{"formula": "SnPdSe₄", "sg": "C2/m, monoclinic", "case": "neutral tin monovacancy (V(Sn)), 36 atoms per supercell, pure elements as reference", "xc": "LAK", "remark": "doubtful: it includes the strain energy of another functional's geometry", "defect formation energy [eV]": 2.67}
{"formula": "ZnCd₄S₄Te", "sg": "R3m, rhombohedral", "xc": "Stillinger-Weber (force field)", "compression modulus [GPa]": 68}
{"formula": "Ni₃ZrS₃", "sg": "R3̄, rhombohedral", "case": "palladium dopant on a nickel site (Pd(Ni)), 1 in every 12 substituted", "xc": "PET-OMat-S (machine-learned potential)", "ΔE_sub [eV]": 0.53}
{"formula": "SnMnS₄", "case": "neutral tin monovacancy (V(Sn)) in a sheet, 36 atoms per supercell, pure elements as reference", "xc": "r2SCAN", "defect formation energy [eV]": 3.02}
{"formula": "AlB2-type VB2", "sg": "P6/mmm", "case": "W substituting for V, 1 in 8", "xc": "LDA (VWN)", "DOS within ~0.4 eV of EF [states/eV per atom]": 0.407}
{"formula": "CaRh2GeP", "sg": "I4mm", "xc": "PBEsol", "cell volume per atom [A^3/atom]": 16.6}
{"formula": "CdPb₂S₃", "sg": "Imm2, orthorhombic", "case": "(100) facet, film thickness 8.4 Å", "xc": "r2SCAN", "mean nearest-neighbor separation [Å]": 2.660, "vertical distance between the film's topmost and bottommost nuclei [Å]": 6.995, "minimum nearest-neighbour distance [Å]": 2.501}
{"formula": "potassium trifluoromanganate (KMnF₃)", "sg": "P2₁/m, monoclinic", "case": "(001) facet, film thickness 8.8 Å", "xc": "LDA+U", "remark": "not the ground state; doubtful: it includes the strain energy of another functional's geometry", "surface formation energy [J/m2]": 0.73}
{"formula": "Zn3S2Te", "sg": "P63mc", "case": "(10-10) surface, 6.8 Å film", "xc": "r2SCAN+D3(BJ)+SOC", "remark": "doubtful: it includes the strain energy of another functional's geometry", "surface formation energy [J/m2]": 0.74}
{"formula": "Zn₅STe₄", "sg": "Cm, monoclinic", "case": "gallium dopant on a zinc site (Ga(Zn)) (next to 4 Te), 1 in every 25 substituted", "xc": "r2SCAN", "calculated largest energy gap near the Fermi level [eV]": 1.361, "calculated HOMO-LUMO energy gap ΔEHL [eV]": 0.000}
{"formula": "PuO2", "sg": "Fm-3m", "case": "neutral O interstitial, 24-atom cell, Pu-rich", "xc": "MACE-MPA-0 (machine-learned potential)", "defect formation energy [eV]": 5.99}
{"formula": "ZrSc₆S₈", "sg": "Fm3̄m, cubic", "case": "chlorine dopant on a sulfur site (Cl(S)) (6-fold site), 1 in every 32 substituted", "xc": "PBEsol", "DOS within ~0.4 eV of EF [states/eV per atom]": 0.492}
{"formula": "Sb2SeTe2", "sg": "C2/m", "xc": "r2SCAN+D3(BJ)", "formation energy [eV atom⁻¹]": -0.18}
{"formula": "LaScNiS3", "sg": "P21/m", "case": "neutral S interstitial, 24-atom cell", "xc": "PBE0", "remark": "doubtful", "calculated largest energy gap near the Fermi level [eV]": 0.577, "calculated HOMO-LUMO energy gap ΔEHL [eV]": 0.577}
{"formula": "Sc₇Cl₁₂", "sg": "R3̄, rhombohedral", "case": "zirconium dopant on a scandium site (Zr(Sc)) (6-fold site), 1 in every 14 substituted", "xc": "vdW-DF-cx", "ΔE_sub [eV]": 1.29}
{"formula": "NiTiSc", "sg": "P6̄2m, hexagonal", "case": "hafnium dopant on a titanium site (Hf(Ti)), 1 in every 9 substituted", "xc": "r2SCAN", "ΔE_sub [eV]": 0.09}
{"formula": "Sr₄GeTeI₂", "sg": "P2/m, monoclinic", "case": "neutral iodine-on-tellurium antisite (I(Te)), 32 atoms per supercell, pure elements as reference", "xc": "MACE-MPA-0+D3(BJ) (machine-learned potential)", "defect formation energy [eV]": 0.54}
{"formula": "NiWSi", "sg": "Pnma, orthorhombic", "case": "(001) facet, film thickness 6.9 Å", "xc": "HSE06", "calculated bandgap energy [eV]": 0.00}
{"formula": "ZnBa₂SeO₆", "sg": "Fm3̄m, cubic", "xc": "r2SCAN", "unit-cell parameter a [Å]": 7.979, "ρ [g/cc]": 6.735, "mean nearest-neighbor separation [Å]": 2.068, "mean interatomic distance between barium and its 12 nearest neighbouring atoms [Å]": 2.825}
{"formula": "KNa2VO4", "sg": "I-42m", "case": "(100) surface, 11.5 Å film", "xc": "PBEsol", "VBM depth below vacuum [eV]": 6.15}
{"formula": "Zn₂Au₄ScMg", "sg": "R3̄m, rhombohedral", "case": "neutral gold-on-zinc antisite (Au(Zn)), 32-atom supercell", "xc": "PBEsol", "DOS within ~0.4 eV of EF [states/eV per atom]": 0.336}
{"formula": "Zn₆Nb₂Ti", "sg": "P6/mmm, hexagonal", "case": "neutral hydrogen interstitial (Hᵢ), 27-atom supercell", "xc": "r2SCAN", "largest host-atom relaxation distance [Å]": 0.176}
{"formula": "GaIn₂Sr₄", "sg": "R3̄m, rhombohedral", "case": "(101̄1) facet, film thickness 9.5 Å", "xc": "r2SCAN", "surface formation energy [J/m2]": 0.67}
{"formula": "Cu₂Ni₂Ru", "sg": "R3̄m, rhombohedral", "case": "(112̄0) facet, film thickness 6.4 Å", "xc": "PET-OMat-S (machine-learned potential)", "surface formation energy [J/m2]": 2.14}